SrPd4Si4 [I4/m], (1 0 0) surface, 8.3 Å film; HSE06 (remark: doubtful: it includes the strain energy of another functional's geometry); specific surface energy: 1.3 J m-2
Hf2Pt2InSb [I-42d], (110) surface, 6.7 Å film; HSEsol (remark: doubtful: it includes the strain energy of another functional's geometry); specific surface energy: 2.1 J m-2
Rh2Cu2Zn3 [R-3m], (0001) surface, 12.0 Å film; r2SCAN+SOC; specific surface energy: 1.5 J m-2
Ag2SbTe2Se [Cmc2_1], (1 1 0) surface, 12.4 Å film; LDA (remark: doubtful: it includes the strain energy of another functional's geometry); specific surface energy: 0.3 J m-2
Ti8Ir2Ga [C2/m], (110) surface, 8.2 Å film; r2SCAN+D3(BJ)+SOC (remark: doubtful: it includes the strain energy of another functional's geometry); specific surface energy: 2.5 J m-2
BaSr3Zn2 [P4mm], (110) surface, 5.5 Å film; HSE06 (remark: doubtful: it includes the strain energy of another functional's geometry); specific surface energy: 0.4 J m-2
InAl3P3Sb [R3m], (11-20) surface, 6.1 Å film; r2SCAN+D3(BJ) (remark: doubtful: it includes the strain energy of another functional's geometry); specific surface energy: 0.9 J m-2
BaRh2In [P6_3/mmc], (10-10) surface, 4.0 Å film; PBEsol; specific surface energy: 1.2 J m-2
Sc5IrIn4 [P4/mmm], (1 1 0) surface, 6.7 Å film; HSE06 (remark: doubtful: it includes the strain energy of another functional's geometry); specific surface energy: 1.2 J m-2
BaMg2Au [Cmcm], (001) surface, 16.8 Å film; HSE06 (remark: doubtful: it includes the strain energy of another functional's geometry); specific surface energy: 0.7 J m-2
Hf3Ni2Si4 [C2/m], (0 1 0) surface, 7.8 Å film; SevenNet-l3i5 (machine-learned potential); specific surface energy: 1.7 J m-2
Ag2SeO4 (silver selenate) [Fddd], (0 0 1) surface, 15.7 Å film; HISS (remark: doubtful: it includes the strain energy of another functional's geometry); specific surface energy: 0.3 J m-2
Ta7Cr6 [R-3m], (10-11) surface, 12.6 Å film; HSEsol (remark: doubtful: it includes the strain energy of another functional's geometry); specific surface energy: 3.4 J m-2
Zr2ZnAl [Amm2], (0 1 0) surface, 8.4 Å film; r2SCAN; specific surface energy: 1.8 J m-2
LaPdCuSn2 [P4/nmm], (1 0 0) surface, 4.5 Å film; HSE06 (remark: doubtful: it includes the strain energy of another functional's geometry); specific surface energy: 1.0 J m-2
Pt3Cu4 [I4/mmm], (100) surface, 5.5 Å film; HSE06 (remark: doubtful: it includes the strain energy of another functional's geometry); specific surface energy: 1.7 J m-2